With r²SCAN, we obtain for NaAlSnS$_4$ [#82] (spin-unpolarized) a cell volume per atom of 26 Å^3/atom.
Calculations on Na$_2$(NO$_2$)(NO$_3$) [#5] with HSE06 yield a computed E$_g$ (direct) of 4.69 eV.
With a learned potential, harmonic, on a structure that the potential relaxed and DFT didn't, we obtain for Na$_3$VO$_4$ [#114] a frequency of the softest zone-centre optic mode with a machine-learning interatomic potential (negative when imaginary) of 42 cm-1, a MLIP highest zone-center phonon frequency without the non-analytical correction of 909 cm-1, a minimum phonon frequency over cell-doubling q-points with a machine-learned interatomic potential (negative values denote imaginary frequencies) of 37 cm-1, a most negative phonon frequency (MLIP, 0 if no imaginary modes) of 0 cm-1, a highest phonon frequency from a machine-learned interatomic potential of 937 cm-1 and a mean phonon frequency ⟨ω⟩ (MLIP) of 325 cm-1.
With r²SCAN, we obtain for In$_5$Sn$_3$ [#63] a spin polarization of the current (negative for minority spin) of 0.0 %, a smallest principal plasma frequency of 1.37 eV, a maximum directional plasma frequency ω$_p$,max of 4.64 eV, a resistivity–MFP product of 30.0 10⁻¹⁶ Ω m², a minimum ρλ over the transport axes of 21.3 10⁻¹⁶ Ω m² and a worst-axis ρλ product of 143.1 10⁻¹⁶ Ω m².